Simulation summary

Within r2SCAN meta-GGA, Y12Ni6Sn (Im-3, #204) is found to have a per-atom electron population of the occupied Sn(5p) states of 3.3 and an occupied Sn 5p band center relative to the Fermi level of -2.12 eV. TiVFe4 (F-43m, #216) was studied in r2SCAN meta-GGA, where its per-atom electron population of the occupied Ti(3d) states equals 2.9, its occupied Ti 3d band center relative to the Fermi level equals -2.12 eV, its per-atom electron population of the occupied V(3d) states equals 3.8, its occupied V 3d band center relative to the Fermi level equals -2.18 eV, its per-atom electron population of the occupied Fe(3d) states equals 6.8 and its occupied Fe 3d band center relative to the Fermi level equals -2.70 eV. Within r2SCAN meta-GGA, gittinsite (CaZrSi2O7) is found to have a per-atom electron population of the occupied Zr(4d) states of 1.7, a VBM-referenced center of mass of the occupied Zr 4d partial DOS of -3.21 eV, a per-atom electron population of the occupied Si(3p) states of 0.9, a VBM-referenced center of mass of the occupied Si 3p partial DOS of -3.93 eV, a per-atom electron population of the occupied O(2p) states of 5.1 and a VBM-referenced center of mass of the occupied O 2p partial DOS of -2.26 eV. alpha-PbTeO3 was studied in r2SCAN meta-GGA, where its per-atom electron population of the occupied Pb(6s) states equals 1.9, its VBM-referenced center of mass of the occupied Pb 6s partial DOS equals -5.23 eV, its per-atom electron population of the occupied Pb(6p) states equals 1.0, its VBM-referenced center of mass of the occupied Pb 6p partial DOS equals -2.79 eV, its per-atom electron population of the occupied Te(5s) states equals 1.3 and its VBM-referenced center of mass of the occupied Te 5s partial DOS equals -8.12 eV. Mg2MoRh5B2 (P4/mbm, #127) was studied in r2SCAN meta-GGA, where its per-atom electron population of the occupied Mo(4d) states equals 5.1, its occupied Mo 4d band center relative to the Fermi level equals -3.04 eV, its per-atom electron population of the occupied Rh(4d) states equals 8.3, its occupied Rh 4d band center relative to the Fermi level equals -3.30 eV, its per-atom electron population of the occupied B(2p) states equals 2.5 and its occupied B 2p band center relative to the Fermi level equals -4.91 eV. Within r2SCAN meta-GGA, VPd6Bi (P4/mmm, #123) is found to have a per-atom electron population of the occupied Bi(6p) states of 3.0 and an occupied Bi 6p band center relative to the Fermi level of -4.59 eV. Ag7SeS3 (Cm, #8) was studied in r2SCAN meta-GGA, where its per-atom electron population of the occupied Ag(4d) states equals 9.8, its occupied Ag 4d band center relative to the Fermi level equals -3.75 eV, its per-atom electron population of the occupied Se(4p) states equals 4.7, its occupied Se 4p band center relative to the Fermi level equals -2.96 eV, its per-atom electron population of the occupied S(3p) states equals 4.9 and its occupied S 3p band center relative to the Fermi level equals -3.06 eV. LiO2 (Pbca, #61) was studied in r2SCAN meta-GGA, where its per-atom electron population of the occupied O(2p) states equals 4.3 and its VBM-referenced center of mass of the occupied O 2p partial DOS equals -4.65 eV. Ag2CoV2Se6 (C2/m, #12) was studied in r2SCAN meta-GGA, where its per-atom electron population of the occupied Ag(4d) states equals 9.8, its occupied Ag 4d band center relative to the Fermi level equals -4.03 eV, its per-atom electron population of the occupied Co(3d) states equals 7.7, its occupied Co 3d band center relative to the Fermi level equals -1.88 eV, its per-atom electron population of the occupied V(3d) states equals 3.7 and its occupied V 3d band center relative to the Fermi level equals -2.07 eV. Within r2SCAN+U, Ni2(OH)3Cl (R-3m, #166) is found to have a per-atom electron population of the occupied Ni(3d) states of 8.2, a VBM-referenced center of mass of the occupied Ni 3d partial DOS of -2.95 eV, a per-atom electron population of the occupied O(2p) states of 5.2, a VBM-referenced center of mass of the occupied O 2p partial DOS of -4.01 eV, a per-atom electron population of the occupied H(1s) states of 0.3 and a VBM-referenced center of mass of the occupied H 1s partial DOS of -6.68 eV. Within r2SCAN meta-GGA, Mo2NiP3 (C2/m) is found to have a per-atom electron population of the occupied Mo(4d) states of 5.4, an occupied Mo 4d band center relative to the Fermi level of -3.20 eV, a per-atom electron population of the occupied Ni(3d) states of 8.8, an occupied Ni 3d band center relative to the Fermi level of -2.54 eV, a per-atom electron population of the occupied P(3p) states of 3.5 and an occupied P 3p band center relative to the Fermi level of -4.54 eV. Y4In5Ga2 (P2/m) was studied in r2SCAN meta-GGA, where its per-atom electron population of the occupied Ga(4s) states equals 1.1, its occupied Ga 4s band center relative to the Fermi level equals -6.71 eV, its per-atom electron population of the occupied Ga(4p) states equals 2.2 and its occupied Ga 4p band center relative to the Fermi level equals -2.63 eV.